Calculated properties

Hf6RuRh (I4/mmm)
functional: r²SCAN
density: 13.57 g/cm3
average distance from each atom to its closest neighbor: 2.879 angstrom
unit-cell parameter a: 4.589 angstrom
cell parameter along the c axis: 14.81 angstrom
average first-shell bond length around the Hf site: 3.122 angstrom

SrPbHf2O6 (P4/mmm)
functional: r²SCAN
calculated lowest direct bandgap: 3.773 eV

LuFeNSe (P4/mmm)
functional: PBEsol
remark: not the ground state
bulk modulus K: 116 GPa

K5HF4 (#166)
functional: HSE06
volume: 20 Å³ per atom